* ordered Ge₀.₆Si₀.₄ in R3m, +3% (100) biaxial strain: PBEsol (remark: doubtful) E_strain 20.62 meV/atom
* ordered CdSe₀.₅S₀.₅ in P4̄m2, +0.75% (001) biaxial strain: PBE E_strain 0.357 meV/atom, mean in-plane normal stress in the tension-positive convention 0.329 GPa
* Cu₇InO₄ in C2/m, +1.2% (001) biaxial strain: MACE-MPA-0 (machine-learned potential) E_strain 0.557 meV/atom, mean in-plane normal stress in the tension-positive convention 0.519 GPa
* β-Sn in I41/amd, -3% biaxial strain in the (001) plane: GFN1-xTB (tight binding) E_strain 36.51 meV/atom, mean in-plane normal stress in the tension-positive convention -9.458 GPa
* ordered TiSi₀.₅Ge₀.₅ in Pmmm, -3% (001) biaxial strain: PET-MAD-S 1.6 (machine-learned potential) E_strain 23.97 meV/atom, mean in-plane normal stress in the tension-positive convention -9.199 GPa
* WVO₅ in Pmn2₁, +1.2% (001) biaxial strain: MACE-MPA-0 (machine-learned potential) E_strain 2.983 meV/atom, mean in-plane normal stress in the tension-positive convention 2.816 GPa
* AlScO₃ in R3c, +1.5% (0001) biaxial strain: SevenNet-0 (machine-learned potential) E_strain 5.850 meV/atom, mean in-plane normal stress in the tension-positive convention 6.159 GPa
* Bi₂PdPtY₂ in R3m, applied [112̄0]–[11̄00] shear of +1.12%: PET-OMat-S (machine-learned potential) E_strain 0.409 meV/atom, τ 0.463 GPa
* stannite-type SnZnCu₂Se₄, uniaxial [001] strain of -3%: PBEsol E_strain 2.666 meV/atom, uniaxial normal stress (compression negative) -1.196 GPa
* AuLi₂Mg₃ in P3̄m1, -1.5% (101̄0) biaxial strain: PET-OMat-S (machine-learned potential) E_strain 2.259 meV/atom, mean in-plane normal stress in the tension-positive convention -1.339 GPa
* GaIn₂N₃ in Pm, uniaxial [010] strain of -1.2%: PBEsol E_strain 1.174 meV/atom, uniaxial normal stress (compression negative) -2.160 GPa
* AlGaInScS₆ in R3, -1% (112̄0) biaxial strain: PET-OMAD-S+D3(BJ) (machine-learned potential) E_strain 1.743 meV/atom, mean in-plane normal stress in the tension-positive convention -1.476 GPa
* VTiGe₄ in F222, under uniaxial strain of +1.6% in the [100] direction, other dimensions fixed: PET-MAD-S 1.6 (machine-learned potential) E_strain 2.202 meV/atom, uniaxial normal stress (compression negative) 2.850 GPa
* CrBr₃, freestanding sheet, in-plane strain: +1%, biaxial: MACE-MPA-0 (machine-learned potential) E_strain 1.237 meV/atom, average in-plane stress (tensile positive) 0.424 N/m
* Ir₃Zr₂Li₃B in R3m, under uniaxial strain of -2.25% in the [0001] direction, other dimensions fixed: PET-OMAD-S (machine-learned potential) E_strain 5.062 meV/atom, uniaxial normal stress (compression negative) -5.423 GPa
* In3GaTeSe3 in P3m1, -2% uniaxial strain along [0001]: PET-MAD-S 1.6+D3(BJ) (machine-learned potential) E_strain 1.400 meV/atom, uniaxial normal stress (compression negative) -0.798 GPa
* ordered Ga₀.₇₅Al₀.₂₅P₀.₈₇₅As₀.₁₂₅ in P3m1, +0.75% (0001) biaxial strain: GFN1-xTB (tight binding) E_strain 1.196 meV/atom, mean in-plane normal stress in the tension-positive convention 1.124 GPa
* MgCd2CoO4 in Cm, -4.5% uniaxial strain along [001], other dimensions held: PBEsol (remark: doubtful) E_strain 14.24 meV/atom
* cubic AlLaO₃ in Pm3̄m, -1.2% (111) biaxial strain: PBEsol E_strain 4.975 meV/atom, mean in-plane normal stress in the tension-positive convention -5.990 GPa
* ordered W₀.₅Mo₀.₅SSe in P3̄m1, under uniaxial strain of +1% in the [11̄00] direction, other dimensions fixed: PBE+D3(BJ) E_strain 1.121 meV/atom, uniaxial normal stress (compression negative) 2.095 GPa
* Sn₂Ag₃Pd₃ in Pmm2, -0.8% (100) biaxial strain: PET-MAD-S 1.6 (machine-learned potential) E_strain 1.166 meV/atom, mean in-plane normal stress in the tension-positive convention -1.316 GPa
* ordered W₀.₅Mo₀.₅Se₀.₂₅Te₁.₇₅ in Pm, uniaxial [010] strain of -1%: rev-vdW-DF2 E_strain 1.051 meV/atom, uniaxial normal stress (compression negative) -1.325 GPa
* HgCuAgI₄ in P222, +2% (001) biaxial strain: PBE E_strain 1.828 meV/atom, mean in-plane normal stress in the tension-positive convention 0.402 GPa
* Sn₂PbBaO₆ in Pmm2, +2% (100) biaxial strain: SevenNet-0 (machine-learned potential) E_strain 8.678 meV/atom, mean in-plane normal stress in the tension-positive convention 4.516 GPa
* ordered Cd₀.₇₅Hg₀.₂₅S₀.₅Se₀.₅ in Pmm2, +1.5% (100) biaxial strain: Stillinger-Weber (force field) E_strain 4.287 meV/atom, mean in-plane normal stress in the tension-positive convention 1.701 GPa
* ordered Hf₀.₇₅Zr₀.₂₅O₂ in Pmm2, uniaxial [010] strain of +1%: SevenNet-l3i5 (machine-learned potential) E_strain 0.692 meV/atom, uniaxial normal stress (compression negative) 1.949 GPa
* Sn3S5Se in P3m1, +3% uniaxial strain along [0001]: SevenNet-l3i5+D3(BJ) (machine-learned potential) E_strain 1.422 meV/atom, uniaxial normal stress (compression negative) 0.600 GPa
* Al2PAs in R3m, +1.5% biaxial strain in the (0001) plane: PET-MAD-S 1.6 (machine-learned potential) E_strain 4.818 meV/atom, mean in-plane normal stress in the tension-positive convention 2.353 GPa
* VTi₃O₈ in Cmmm, biaxially strained by +2.4% in the (100) plane, cell otherwise fixed: MACE-MPA-0 (machine-learned potential) E_strain 19.93 meV/atom, mean in-plane normal stress in the tension-positive convention 11.84 GPa
* Hg₂CdS₃ in Cm, biaxially strained by -3% in the (100) plane, cell otherwise fixed: PET-MAD-S 1.6+D3(BJ) (machine-learned potential) E_strain 19.03 meV/atom, mean in-plane normal stress in the tension-positive convention -3.736 GPa
* ordered AgGa₀.₅Al₀.₅S₂ in I4̄, +1.6% (001) biaxial strain: WC E_strain 2.080 meV/atom, mean in-plane normal stress in the tension-positive convention 0.978 GPa
* Cu5Zn8 in I-43m, -0.5% biaxial strain in the (001) plane: PET-OMat-S (machine-learned potential) E_strain 0.375 meV/atom, mean in-plane normal stress in the tension-positive convention -0.887 GPa